DFT results

cubic gallium monoarsenide, defect pair of an arsenic monovacancy and arsenic-site silicon, net spin 0 μB at charge +2 and 1 μB at charge +1 / r2SCAN + one-dimensional multiphonon theory with HSE06 coupling (remark: one charge is never the lowest (negative U); such values missed their lab check badly, and real capture can be far faster) / σp(T = 300 K) for direct multiphonon capture of a hole at a defect of charge +1: 3.2e-17 cm²
monoclinic hafnium dioxide, defect pair of the hydrogen interstitial and hafnium-site calcium, net spin 1 μB at charge -2 and 0 μB at charge -3, in a metastable form at charge -2 / HISS + one-dimensional multiphonon theory with HSE06 coupling (remark: one charge is never the lowest (negative U); the pair isn't bound at some charges; the host also self-traps holes; from an extrapolated curve; other routes probably dominate; depends on where the coupling is taken; such values missed their lab check badly, and real capture can be far faster) / σp(T = 300 K) for direct multiphonon capture of a hole at a defect of charge -3: 7.6e-19 cm²
rock-salt magnesium monoxide, magnesium-site platinum, net spin 0 μB at charge +2 and 1 μB at charge +1 / r2SCAN + one-dimensional multiphonon theory with HSE06 coupling (remark: the carrier changes its orbital on the way; from an extrapolated curve; other routes probably dominate; such values missed their lab check badly, and real capture can be far faster) / electron capture cross-section σn at room temperature via direct multiphonon emission, defect charge q = +2 before capture: 4.5e-18 cm²
cubic indium monophosphide (F-43m, No. 216), indium-site bismuth, net spin 1 μB at charge +1 and 0 μB at charge 0 / r2SCAN + one-dimensional multiphonon theory with HSE06 coupling (remark: other routes probably dominate; such values missed their lab check badly, and real capture can be far faster) / electron capture cross-section σn at room temperature via direct multiphonon emission, defect charge q = +1 before capture: 2.6e-16 cm² / σp(T = 300 K) for direct multiphonon capture of a hole at a defect of charge 0: 1.2e-21 cm²